First-principles data

Task: estimate the RPBE//r2SCAN+rVV10 result for the reaction O-H* + TiCp(OMe)3 → O-Ti(C5H5)(OMe)2* + MeOH (first ligand exchange) on α-cristobalite SiO2(101) with a single-silanol surface concentration of 4.9 × 10¹⁴ cm⁻² (1.63 nm² supercell) (remark: not checked against measurements).
Answer: energy of adsorption of the unreacted species (exothermic taken as negative) -0.08 eV, ΔE from infinitely separated reactants to infinitely separated products -0.10 eV, energy of the separated products relative to the separated reactants for the best site identified -0.33 eV, energy change on going from infinitely separated reactants to surface-bound products, before any desorb -0.10 eV and desorption energy E_des of the gaseous product -0.01 eV